DFT results

formula  symmetry  system  functional  result
Si  Fd-3m  Se substituting for Si at an undissociated screw dislocation, Burgers vector 1/2⟨110⟩, line along ⟨110⟩, core structure: glide set, reconstructed with a double period, one defect per 15.4 Å of line  r²SCAN  distance between Se and its closest neighboring atom at the core, charge +1 2.36 Å; Löwdin Q(Se), core site, charge state +1 0.02 e; m_Hirshfeld(Se) at the dislocation core, q = +1 0.04 Bohr magnetons; distance from the dislocation core center to the most stable site, q = +1 1.0 Å; excess Voronoi volume, in the undecorated dislocation core, of the lowest-energy site for defect charge +1 4.5 %
InP  F-43m  Se on P's site at the In core of the 30° Shockley partial, Burgers vector 1/6⟨112⟩, line along ⟨110⟩, glide plane (111), core structure: glide set, with its core atoms paired along the line, one defect per 16.7 Å of line  r²SCAN  d_min(Se–X) in bulk, X = any neighboring atom, charge state +1 2.73 Å; Löwdin atomic charge on Se in the bulk (q = +1) -0.18 e